First-principles data

## gas-phase reaction B(OiPr)3 + HF → BF(OiPr)2 + iPrOH
transition-state theory on ωB97M-V//PBE0-D3(BJ) results
remark: not checked against measurements; the barrier from the reactants' complex may be much higher
common logarithm of the pseudo-unimolecular rate constant in s⁻¹ at 200 °C with the co-reactant at 100 Pa: -4.4
common logarithm of the pseudo-unimolecular rate constant in s⁻¹ at 300 °C with the co-reactant at 100 Pa: -3.1
common logarithm of the pseudo-unimolecular rate constant in s⁻¹ at 400 °C with the co-reactant at 100 Pa: -2.3

## the gas-phase reaction Se(NEt2)2 + H2O → Se(NEt2)(OH) + HNEt2
transition-state theory on CCSD(T)//PBE0-D3(BJ) results
remark: not checked against measurements; the barrier from the reactants' complex may be much higher
common logarithm of the pseudo-unimolecular rate constant in s⁻¹ at 200 °C with the co-reactant at 100 Pa: -12.2
common logarithm of the pseudo-unimolecular rate constant in s⁻¹ at 300 °C with the co-reactant at 100 Pa: -9.7
common logarithm of the pseudo-unimolecular rate constant in s⁻¹ at 400 °C with the co-reactant at 100 Pa: -7.9